Task: estimate the HISS result for a neutral Se vacancy (site 2 of 5) in Ga8Se5S3 (P3m1) (48-atom cell).
Answer: computed widest DOS gap near the Fermi level EF 1.304 eV and computed HOMO-LUMO gap 1.304 eV

Q: What does HSE give for the (001) facet of LiCaAs (P4/nmm) (13.7 Å thick film)?
A: The average distance from each atom to its closest neighbor is 2.783 Å, the vertical distance between the film's topmost and bottommost nuclei is 11.27 Å and the smallest interatomic separation is 2.648 Å.

Task: estimate the PET-MAD-S 1.6 (machine-learned potential) result for the (001) facet of Ti₂NbAl₉ (Immm) (11.5 Å thick film).
Answer: surface energy σ 1.90 J m-2

Q: What does PBEsol+DMFT give for the (010) facet of MnPt₅Ni₆ (Cmmm) (11.2 Å thick film)?
A: The largest paramagnetic-state d-shell local moment at long times is 3.734 Bohr magnetons and the maximum instantaneous local moment of a d shell is 3.867 Bohr magnetons.

Q: What does r²SCAN give for Al at the Sn position (Al(Sn)) (site 1 of 2) in CaRu₄Sn₆ (I4̄2m) (sublattice concentration 1/18)?
A: The D(E) averaged from about 0.4 eV below to about 0.4 eV above EF is 0.711 states/eV per atom.

Q: What does HSE give for the (112̄0) facet of RbMgIrCl₆ (P312) (9.4 Å thick film)?
A: The computed smallest direct gap is 2.449 eV.

Q: What does PET-OMat-S (machine-learned potential) give for La₂Ni₂AsP (P6̄m2)?
A: The lowest optical-branch frequency at the BZ center (negative for an imaginary mode) is 78.55 cm-1.

Task: estimate the r2SCAN+rVV10 result for Bi at the Ge position (Bi(Ge)) (next to 4 Si) in ordered Si₀.₅Ge₀.₅ (P4̄m2) (sublattice concentration 1/32) (remark: doubtful: it includes the strain energy of another functional's geometry).
Answer: ΔE_sub 1.64 eV

Q: What does HSE give for the (112̄0) facet of Y₂LuScO₆ (P6̄m2) (7.2 Å thick film)?
A: The average distance from each atom to its closest neighbor is 2.081 Å, the vertical distance between the film's topmost and bottommost nuclei is 5.626 Å and the smallest interatomic separation is 1.932 Å.

Task: estimate the HSE result for the (111) surface of Mn8N (Fm-3m) (8.2 Å film) (remark: doubtful: the run may have ended in a false, metastable or unconverged electronic or spin state).
Answer: maximum atom-resolved spin moment 3.952 Bohr magnetons

Task: estimate the PET-OMat-S (machine-learned potential) result for Ti₄AuZn (P4/mmm).
Answer: E_f -0.28 eV atom⁻¹

Task: estimate the r²SCAN result for Ca at the Mg position (Ca(Mg)) in Mg₂YPt₉ (P4/mmm) (sublattice concentration 1/4).
Answer: ΔE_sub 0.00 eV

Task: estimate the HSE06+D3(BJ) result for Ga₆TeSe₂S₃ (P3m1).
Answer: computed widest DOS gap near the Fermi level EF 0.891 eV and computed HOMO-LUMO gap 0.891 eV

Q: What does HSE give for a (010) film of BeHg4Te5 (about 9 Å thick (on the ordered crystal's own axes), with Se for the outermost Te)?
A: The computed bandgap is 1.36 eV.

Q: What does r²SCAN give for the (100) surface of Ag2Cu3 (P4/mmm) (9.8 Å film)?
A: The work function is 4.14 eV.

Task: estimate the HSE result for the (110) facet of InBN₂ (I4̄2d) (7.9 Å thick film).
Answer: computed bandgap 1.85 eV